DFT results

Ti₃AlC(001)/a-HfO₂/Ti₃AlC(001) stack, Al atom (bonded to 12 Ti at 2.84 to 3.14 Å; 4.1 Å into the electrode from the electrode's outer plane) in a stack; r2SCAN ΔSCF (remark: atoms' shifts narrowly missed their lab check; one small model of the interface; the stack's own moments are left out); Fermi-level-referenced Al 2p binding energy (calibrated with one measured line): 72.15 eV